Cu [No. 225], pure shear stress on the (111) plane in the [11-2] direction
functional: r2SCAN
distance between the Cu-Cu neighbours that the load stretches most (at 14% shear strain): 2.678 Å
distance between the Cu-Cu neighbours that the load stretches most (at 15.8% shear strain): 2.698 Å
distance between the Cu-Cu neighbours that the load stretches most (at 17.5% shear strain): 2.717 Å